| compound | symmetry | system | functional | remark | result |
|---|---|---|---|---|---|
| LaY<sub>2</sub>O<sub>4</sub> | #63 | +1.5% equibiaxial strain in (001) | r2SCAN-L | doubtful: the average over energy may be far from the value at the Fermi level itself, and can even change the other way | density of states within about 0.4 eV of the Fermi level 0.263 states/eV per atom |
| Nb<sub>3</sub>Ru<sub>6</sub>Ti<sub>2</sub>Al | #71 | - | DFT-PBEsol | doubtful: the average over energy may be far from the value at the Fermi level itself, and can even change the other way | density of states within about 0.4 eV of the Fermi level 0.823 states/eV per atom |
| Mn3Fe2Co3 | Pmm2 | - | DFT-PBEsol | doubtful | density of states within about 0.4 eV of the Fermi level 1.206 states/eV per atom; largest spin moment on one atom 1.678 μB |
| TiAg | Imma | - | AM05 | - | density of states within about 0.4 eV of the Fermi level 1.458 states/eV per atom; largest spin moment on one atom 0.003 μB |